DFT results

We ran r2SCAN+rVV10 on RbY6C2Br12 [P-1] and found that its average Bader charge of Rb is 0.89 e, its average Bader charge of Y is 1.88 e, its average Bader charge of C is -1.58 e and its average Bader charge of Br is -0.75 e. We ran r2SCAN on K2UTiS6 [Cm] and found that its heat of formation is -1.44 eV/atom. When HgPbP14 [Pnma] is calculated with r2SCAN, the n(P 3p) per atom summed over filled states is 3.4 and the P 3p-band center vs. VBM (occupied states) is -3.83 eV. We ran r2SCAN+U on Ba2MnF6 [I4/mmm] and found that its average Bader charge of Ba is 1.73 e, its average Bader charge of Mn is 1.62 e and its average Bader charge of F is -0.85 e. We ran r2SCAN on Y4Ir3Ga [Pmm2] and found that its n(Y 4d) per atom summed over filled states is 2.0, its mean energy of the filled yttrium 4d states measured from the Fermi level is -2.25 eV, its n(Ir 5d) per atom summed over filled states is 8.2, its mean energy of the filled iridium 5d states measured from the Fermi level is -2.36 eV, its n(Ga 4s) per atom summed over filled states is 1.2 and its mean energy of the filled gallium 4s states measured from the Fermi level is -6.79 eV. When Y3Mg3Pt2Al [P-62m] is calculated with r2SCAN, the plasma frequency is 3.80 eV, the root-mean-square Fermi velocity is 4.10 ×10⁵ m/s, the ρ0λ product is 15.7 ×10⁻¹⁶ Ω m², the ωp,min is 2.57 eV, the largest principal plasma frequency is 5.49 eV and the ρλ along the most favorable axis is 8.06 ×10⁻¹⁶ Ω m². We ran r2SCAN+U on Sm2NiMnO6 [P21/c] and found that its Curie temperature excluding 4f moments is 169 K, its mean-field transition temperature TMF without 4f moments is 246 K, its Curie-Weiss temperature ΘCW (4f moments not included) is 231 K, its energy width of the spin-wave spectrum is 111 meV, its spin-wave exchange stiffness D is 102 meV Å² and its exchange stiffness is 1.8 pJ/m. We ran r2SCAN on TaCo [P63/mmc] and found that its Fermi-level density of states is 0.82 per eV per atom.